First-principles data

| Formula | Space group | Functional | Hyperbolic spectral bandwidth Δ(ħω) [eV] | Interband ε2 averaged over 800–2500 nm |
|---|---|---|---|---|
| trigonal Y₂NiPt₃Ga₂ | P3m1, no. 156 | r2SCAN | 0.00 | 36 |
| tetragonal Fe₄CuZn₄ | I4/mmm, no. 139 | r2SCAN | 0.00 | 23 |
| hexagonal PtSi | P6₃/mmc, no. 194 | r2SCAN | 0.00 | 12 |
| monoclinic AuSn₃As | C2/m, no. 12 | r2SCAN+rVV10 | 0.00 | 34 |